reaction Ru(chd)(CO)3* → Ru(chd)(CO)2* + CO* on Ru(0001) precovered with 7.5 O per nm², 1.59 nm² cell, chd: 1,3-cyclohexadiene | rev-vdW-DF2 | d_TS(Ru-O), breaking bond 2.89 Å | magnitude of the imaginary frequency at the transition state in the rigid-slab approximation 75 cm⁻¹ | net Bader charge of the adsorbate at the transition state -0.80 e | zero-point energy correction to the forward activation energy -0.02 eV